Calculated properties

Compound	Case	Theory	Remark	Result
NO adlayer on the Si-terminated Mo<sub>3</sub>Si (110) facet	1.35 nm² cell	r2SCAN+rVV10//rev-vdW-DF2	not checked against measurements; at best metastable in rev-vdW-DF2; a forced packing, past saturation; lies above a mixture of thinner and denser layers in rev-vdW-DF2; a structure isn't fully relaxed	mean adsorption energy per adsorbate at 14.8 per nm² (negative values mean binding) -1.43 eV
PF<sub>3</sub> adsorbed on Ru/Si-terminated CsCl-type RuSi(110)	0.97 nm² cell	rev-vdW-DF2	not checked against measurements	mean adsorption energy per adsorbate at 1.0 per nm² (negative values mean binding) -1.55 eV; mean adsorption energy per adsorbate at 2.1 per nm² (negative values mean binding) -1.55 eV; mean adsorption energy per adsorbate at 3.1 per nm² (negative values mean binding) -1.54 eV; mean adsorption energy per adsorbate at 4.1 per nm² (negative values mean binding) -1.50 eV; mean adsorption energy per adsorbate at 5.1 per nm² (negative values mean binding) -1.24 eV; mean adsorption energy per adsorbate at 6.2 per nm² (negative values mean binding) -0.90 eV
C<sub>6</sub>H<sub>6</sub> adsorbed on Al-terminated γ-TiAl(110)	1.83 nm² cell	rev-vdW-DF2	not checked against measurements	mean adsorption energy per adsorbate at 0.5 per nm² (negative values mean binding) -0.49 eV; mean adsorption energy per adsorbate at 1.1 per nm² (negative values mean binding) -0.49 eV; mean adsorption energy per adsorbate at 1.6 per nm² (negative values mean binding) -0.49 eV; mean adsorption energy per adsorbate at 2.2 per nm² (negative values mean binding) -0.49 eV; mean adsorption energy per adsorbate at 2.7 per nm² (negative values mean binding) -0.47 eV
an adlayer of NO on Ir(211)	1.09 nm² cell	r2SCAN+rVV10//rev-vdW-DF2	-	mean adsorption energy per adsorbate at 12.8 per nm² (negative values mean binding) -2.05 eV; mean adsorption energy per adsorbate at 13.7 per nm² (negative values mean binding) -1.93 eV; mean adsorption energy per adsorbate at 14.6 per nm² (negative values mean binding) -1.82 eV; mean adsorption energy per adsorbate at 16.4 per nm² (negative values mean binding) -1.64 eV
CO overlayer on TiN(100) with both N and Ti exposed	1.07 nm² cell	RPBE//rev-vdW-DF2	not checked against measurements; at best metastable in rev-vdW-DF2; a forced packing, past saturation	mean adsorption energy per adsorbate at 15.8 per nm² (negative values mean binding) 0.64 eV
adlayer of tmeda on Si-terminated NiSi2(111)	1.15 nm² cell, tmeda: tetramethylethylenediamine	rev-vdW-DF2	not checked against measurements	mean adsorption energy per adsorbate at 0.9 per nm² (negative values mean binding) -1.52 eV; mean adsorption energy per adsorbate at 2.6 per nm² (negative values mean binding) -1.26 eV
NO overlayer on CoSi<sub>2</sub>(110) with both Co and Si exposed	1.21 nm² cell	RPBE//rev-vdW-DF2	not checked against measurements; the surface itself rearranges	mean adsorption energy per adsorbate at 10.7 per nm² (negative values mean binding) -1.35 eV; mean adsorption energy per adsorbate at 11.5 per nm² (negative values mean binding) -1.15 eV
an adlayer of CO on Al-terminated Al3Ta(110)	1.4 nm² cell	RPBE//rev-vdW-DF2	not checked against measurements; at best metastable in rev-vdW-DF2	mean adsorption energy per adsorbate at 13.6 per nm² (negative values mean binding) -0.06 eV
Ru(10-11) with an adsorbed PhEt layer	1.59 nm² cell, PhEt: ethylbenzene	r2SCAN+rVV10//rev-vdW-DF2	not checked against measurements; at best metastable in rev-vdW-DF2; a forced packing, past saturation	mean adsorption energy per adsorbate at 3.2 per nm² (negative values mean binding) -1.76 eV
NO overlayer on NiSi(111) with both Ni and Si exposed	1.16 nm² cell	RPBE//rev-vdW-DF2	not checked against measurements; the surface itself rearranges; at best metastable in rev-vdW-DF2	mean adsorption energy per adsorbate at 10.4 per nm² (negative values mean binding) -1.11 eV
AlCl on Rh(111)	1.01 nm² cell	rev-vdW-DF2	not checked against measurements; lies above a mixture of thinner and denser layers in rev-vdW-DF2	mean adsorption energy per adsorbate at 3.0 per nm² (negative values mean binding) -3.41 eV; mean adsorption energy per adsorbate at 4.0 per nm² (negative values mean binding) -3.44 eV; mean adsorption energy per adsorbate at 5.0 per nm² (negative values mean binding) -3.44 eV; mean adsorption energy per adsorbate at 7.0 per nm² (negative values mean binding) -3.56 eV
CO on Mo(110)	1.12 nm² cell	RPBE//rev-vdW-DF2	a forced packing, past saturation; lies above a mixture of thinner and denser layers in rev-vdW-DF2	mean adsorption energy per adsorbate at 15.2 per nm² (negative values mean binding) -0.74 eV
NO on W(110)	1.14 nm² cell	r2SCAN+rVV10//rev-vdW-DF2	at best metastable in rev-vdW-DF2	mean adsorption energy per adsorbate at 0.9 per nm² (negative values mean binding) -3.95 eV; mean adsorption energy per adsorbate at 3.5 per nm² (negative values mean binding) -3.99 eV; mean adsorption energy per adsorbate at 5.3 per nm² (negative values mean binding) -3.96 eV; mean adsorption energy per adsorbate at 17.6 per nm² (negative values mean binding) -2.16 eV
an adlayer of NO on Si/Ti-terminated C54-TiSi2(131) (axes a < b < c)	1.11 nm² cell	rev-vdW-DF2	not checked against measurements	mean adsorption energy per adsorbate at 0.9 per nm² (negative values mean binding) -3.75 eV; mean adsorption energy per adsorbate at 3.6 per nm² (negative values mean binding) -3.35 eV; mean adsorption energy per adsorbate at 5.4 per nm² (negative values mean binding) -2.98 eV; mean adsorption energy per adsorbate at 10.9 per nm² (negative values mean binding) -2.25 eV
CH<sub>3</sub> adlayer on Si-terminated MnP-type RhSi(011) (b < a < c)	1.58 nm² cell	RPBE//rev-vdW-DF2	not checked against measurements	mean adsorption energy per adsorbate at 8.8 per nm² (negative values mean binding) -1.50 eV; mean adsorption energy per adsorbate at 10.1 per nm² (negative values mean binding) -1.36 eV
C<sub>6</sub>H<sub>6</sub> on Si-terminated t-WSi<sub>2</sub>(112)	1.66 nm² cell	optB88-vdW//rev-vdW-DF2	not checked against measurements	mean adsorption energy per adsorbate at 0.6 per nm² (negative values mean binding) -1.00 eV; mean adsorption energy per adsorbate at 1.2 per nm² (negative values mean binding) -0.98 eV; mean adsorption energy per adsorbate at 1.8 per nm² (negative values mean binding) -0.89 eV; mean adsorption energy per adsorbate at 2.4 per nm² (negative values mean binding) -0.83 eV
an adlayer of NH3 on Pt(111)	1.29 nm² cell	RPBE//rev-vdW-DF2	at best metastable in rev-vdW-DF2	mean adsorption energy per adsorbate at 6.2 per nm² (negative values mean binding) 0.06 eV
an adlayer of NO on N-terminated ε-TaN(10-11)	1.12 nm² cell	optB88-vdW//rev-vdW-DF2	not checked against measurements	mean adsorption energy per adsorbate at 0.9 per nm² (negative values mean binding) -4.46 eV; mean adsorption energy per adsorbate at 1.8 per nm² (negative values mean binding) -4.48 eV; mean adsorption energy per adsorbate at 2.7 per nm² (negative values mean binding) -4.36 eV; mean adsorption energy per adsorbate at 3.6 per nm² (negative values mean binding) -4.24 eV; mean adsorption energy per adsorbate at 4.5 per nm² (negative values mean binding) -3.78 eV
an adlayer of N(CH3)3 on Al-terminated NiAl(100)	1.0 nm² cell	RPBE//rev-vdW-DF2	not checked against measurements	mean adsorption energy per adsorbate at 1.0 per nm² (negative values mean binding) -0.35 eV; mean adsorption energy per adsorbate at 2.0 per nm² (negative values mean binding) -0.10 eV; mean adsorption energy per adsorbate at 3.0 per nm² (negative values mean binding) 0.07 eV
NO adlayer on the Al-terminated RuAl (100) facet	1.07 nm² cell	RPBE//rev-vdW-DF2	not checked against measurements	mean adsorption energy per adsorbate at 0.9 per nm² (negative values mean binding) -2.51 eV; mean adsorption energy per adsorbate at 1.9 per nm² (negative values mean binding) -2.53 eV
cycloocta-1,5-diene adlayer on Cu(111)	0.9 nm² cell, cod: 1,5-cyclooctadiene	rev-vdW-DF2	not checked against measurements; at best metastable in rev-vdW-DF2	mean adsorption energy per adsorbate at 3.3 per nm² (negative values mean binding) -0.55 eV
atomic zinc overlayer on the nickel (111) surface	0.85 nm² cell	r2SCAN+rVV10//rev-vdW-DF2	not checked against measurements; lies above a mixture of thinner and denser layers in rev-vdW-DF2	mean adsorption energy per adsorbate at 4.7 per nm² (negative values mean binding) -2.02 eV; mean adsorption energy per adsorbate at 7.1 per nm² (negative values mean binding) -2.10 eV; mean adsorption energy per adsorbate at 9.4 per nm² (negative values mean binding) -2.09 eV
CO overlayer on CoSi(100) with both Co and Si exposed	1.17 nm² cell	optB88-vdW//rev-vdW-DF2	not checked against measurements; a forced packing, past saturation	mean adsorption energy per adsorbate at 13.7 per nm² (negative values mean binding) -0.82 eV; mean adsorption energy per adsorbate at 15.4 per nm² (negative values mean binding) -0.54 eV
an adlayer of CO on Si-terminated PtSi(011) (axes b < a < c)	1.58 nm² cell	rev-vdW-DF2	not checked against measurements; at best metastable in rev-vdW-DF2; lies above a mixture of thinner and denser layers in rev-vdW-DF2	mean adsorption energy per adsorbate at 10.1 per nm² (negative values mean binding) -0.32 eV
adlayer of cod on Al/Ir-terminated IrAl(110)	1.02 nm² cell, cod: 1,5-cyclooctadiene	rev-vdW-DF2	not checked against measurements	mean adsorption energy per adsorbate at 1.0 per nm² (negative values mean binding) -1.85 eV; mean adsorption energy per adsorbate at 2.0 per nm² (negative values mean binding) -1.51 eV; mean adsorption energy per adsorbate at 2.9 per nm² (negative values mean binding) -1.34 eV
adlayer of iPr-dad on Al/Co-terminated CoAl(110)	1.6 nm² cell, iPr-dad: 1,4-diisopropyl-1,4-diazabutadiene	RPBE//rev-vdW-DF2	not checked against measurements	mean adsorption energy per adsorbate at 0.6 per nm² (negative values mean binding) -0.78 eV; mean adsorption energy per adsorbate at 1.3 per nm² (negative values mean binding) -0.74 eV; mean adsorption energy per adsorbate at 1.9 per nm² (negative values mean binding) 0.06 eV
NO adlayer on the Si-terminated Mo<sub>5</sub>Si<sub>3</sub> (110) facet	1.01 nm² cell	RPBE//rev-vdW-DF2	not checked against measurements; the surface itself rearranges	mean adsorption energy per adsorbate at 9.9 per nm² (negative values mean binding) -1.15 eV; mean adsorption energy per adsorbate at 10.9 per nm² (negative values mean binding) -1.08 eV
an adlayer of CO on Si-terminated TiSi(210) (axes b < c < a)	0.97 nm² cell	optB88-vdW//rev-vdW-DF2	not checked against measurements; a forced packing, past saturation	mean adsorption energy per adsorbate at 14.4 per nm² (negative values mean binding) -0.75 eV
adsorbed CH<sub>3</sub> layer on Mo–N-terminated β-phase Mo<sub>2</sub>N(001)	1.08 nm² cell	rev-vdW-DF2	not checked against measurements	mean adsorption energy per adsorbate at 0.9 per nm² (negative values mean binding) -2.27 eV; mean adsorption energy per adsorbate at 2.8 per nm² (negative values mean binding) -2.32 eV; mean adsorption energy per adsorbate at 4.6 per nm² (negative values mean binding) -2.30 eV; mean adsorption energy per adsorbate at 5.6 per nm² (negative values mean binding) -2.30 eV; mean adsorption energy per adsorbate at 7.4 per nm² (negative values mean binding) -2.28 eV; mean adsorption energy per adsorbate at 8.3 per nm² (negative values mean binding) -2.22 eV
an adlayer of cod on Al-terminated θ-CuAl2(001)	1.46 nm² cell, cod: 1,5-cyclooctadiene	rev-vdW-DF2	not checked against measurements; the surface itself rearranges; a forced packing, past saturation	mean adsorption energy per adsorbate at 4.1 per nm² (negative values mean binding) -0.38 eV; mean adsorption energy per adsorbate at 4.8 per nm² (negative values mean binding) 0.77 eV
NO adlayer on the Si-terminated NbSi<sub>2</sub> (10-12) facet	1.53 nm² cell	RPBE//rev-vdW-DF2	not checked against measurements; the surface itself rearranges; at best metastable in rev-vdW-DF2	mean adsorption energy per adsorbate at 0.7 per nm² (negative values mean binding) -1.94 eV; mean adsorption energy per adsorbate at 2.6 per nm² (negative values mean binding) -1.75 eV; mean adsorption energy per adsorbate at 7.2 per nm² (negative values mean binding) -1.55 eV; mean adsorption energy per adsorbate at 7.8 per nm² (negative values mean binding) -1.54 eV; mean adsorption energy per adsorbate at 9.8 per nm² (negative values mean binding) -1.31 eV; mean adsorption energy per adsorbate at 10.4 per nm² (negative values mean binding) -1.21 eV
an adlayer of NO on Al/Rh-terminated RhAl(110)	1.01 nm² cell	RPBE//rev-vdW-DF2	not checked against measurements	mean adsorption energy per adsorbate at 1.0 per nm² (negative values mean binding) -1.00 eV; mean adsorption energy per adsorbate at 4.0 per nm² (negative values mean binding) -0.91 eV; mean adsorption energy per adsorbate at 5.9 per nm² (negative values mean binding) -0.97 eV; mean adsorption energy per adsorbate at 7.9 per nm² (negative values mean binding) -0.87 eV; mean adsorption energy per adsorbate at 11.9 per nm² (negative values mean binding) -0.76 eV; mean adsorption energy per adsorbate at 13.8 per nm² (negative values mean binding) -0.52 eV